Hg2SiGeSe2 (Pc)
functional: vdW-DF2
remark: doubtful: it relaxed to a cell whose proportions differ from the given one's by over 8%
formation energy from the elements: -0.08 eV per atom